Calculated properties

## Cs4CrGeBr12 in #166, +3% axial strain along [0001] at fixed cross-section
CHGNet 0.3.0 (machine-learned potential) results
E_strained − E_unstrained: 1.252 meV atom⁻¹
tension-positive uniaxial stress: 0.337 GPa

## Sn3Ge7Si2 in #8, -1% equibiaxial strain in (010)
PET-OMat-S (machine-learned potential) results
E_strained − E_unstrained: 1.915 meV atom⁻¹
mean in-plane normal stress in the tension-positive convention: -1.146 GPa

## SnGeSe2 in C2/m, +2% uniaxial strain along [0001]
DFT (PBEsol) results
E_strained − E_unstrained: 1.956 meV atom⁻¹
tension-positive uniaxial stress: 1.356 GPa

## Ge3O4 in #55, [100]–[010] shear strain: +3.38%
DFT (r2SCAN) results
E_strained − E_unstrained: 2.640 meV atom⁻¹
stress in shear: 1.867 GPa

## In3Al2P2Sb3 in #160, +2.4% axial strain along [1-100] at fixed cross-section
DFT (PBEsol) results
E_strained − E_unstrained: 4.417 meV atom⁻¹
tension-positive uniaxial stress: 2.119 GPa

## VTl2F4 in #139, (110) biaxial strain, ε_∥ = -3%, ε_⊥ = 0
PET-OMat-S (machine-learned potential) results
E_strained − E_unstrained: 10.48 meV atom⁻¹
mean in-plane normal stress in the tension-positive convention: -3.365 GPa

## MgIrRhAl in F-43m, +3% biaxial strain in the (001) plane, other dimensions held
PET-OMat-S (machine-learned potential) results
E_strained − E_unstrained: 29.17 meV atom⁻¹
mean in-plane normal stress in the tension-positive convention: 10.29 GPa

## silica in #182, -1.6% uniaxial deformation along [11-20]
hybrid DFT (HSE06) results
remark: doubtful: the cell's symmetry or starting geometry may have kept it from a lower structure
E_strained − E_unstrained: 1.293 meV atom⁻¹